## C6HOF5 (space group P21/c)
DFT-HSE06 results
theoretical band gap: 4.5 eV

## sodium silver nickel fluoride Na₃Ag₃NiF₈ (space group No. 166)
r2SCAN+U results
volume: 14 Å³/atom

## cesium calcium gallium sulfide CsCaGaS₃ (space group No. 63)
r2SCAN+rVV10 results
band centre from the valence band top (filled shells, S 3p): -1.59 eV

## Rb4K3F8 (space group C2/m)
DFT-r2SCAN results
resistivity times mean free path along worst axis: 121 ×10⁻¹⁶ Ω m²
spin polarisation of current: -98 %

## Au-Ga-Sn compound Au₄Ga₂Sn₅ (space group No. 12)
DFT-r2SCAN results
plasma frequency: 6.68 eV
rms Fermi velocity: 9.78 ×10⁵ m/s
resistivity times mean free path: 11.4 ×10⁻¹⁶ Ω m²
lowest plasma frequency: 6.32 eV
highest plasma frequency: 7.16 eV
resistivity times mean free path along best axis: 10.1 ×10⁻¹⁶ Ω m²

## Zr4AgSi4 (space group C2/m)
DFT-r2SCAN results
volume: 18 Å³/atom

## RhBr3 (space group P-31c)
r2SCAN+rVV10 results
electron mass (in the ab plane): 4.2 m_e
electron mass (along c): 1.7 m_e

## thulium ruthenium silicide TmRuSi (space group No. 62)
DFT-r2SCAN results
reflectance (450 nm): 44 %
reflectance (550 nm): 46 %
reflectance (633 nm): 49 %
reflectance (650 nm): 50 %

## iridium palladium antimonide IrPdSb (space group No. 11), Mössbauer signal from 121Sb nuclei
DFT-r2SCAN results
isomer shift against InSb (Sb): 1.67 mm/s
quadrupole coupling (Sb): 6.01 mm/s
field gradient Vzz (Sb): -13.7 ×10²¹ V/m²
field gradient's asymmetry (Sb): 0.13

## tantalum carbide Ta₃C (space group No. 59)
DFT-r2SCAN results
unscreened plasma energy of free electrons: 3.87 eV
least unscreened plasma energy over polarisations: 2.88 eV
lowest plasmon: 21.64 eV
sunlight absorbed by an opaque piece: 44 %
daylight through a 10 nm film: 21 %
width of hyperbolic range: 0.00 eV

## Mn₆O₅F₇ (space group No. 1)
r2SCAN+U shifted to the HSE06 gap results
refractive index at 589 nm (at 45° from b): 1.92
refractive index at 589 nm (another way at 45° from b): 2.94
refractive index at 589 nm (at 46° from c): 3.30

## Ag-Au-Sn compound Ag₃Au₇Sn₂ (space group No. 10)
DFT-r2SCAN results
plasma frequency: 6.33 eV
rms Fermi velocity: 9.36 ×10⁵ m/s
resistivity times mean free path: 12.3 ×10⁻¹⁶ Ω m²
lowest plasma frequency: 6.09 eV
highest plasma frequency: 6.59 eV
resistivity times mean free path along best axis: 11.9 ×10⁻¹⁶ Ω m²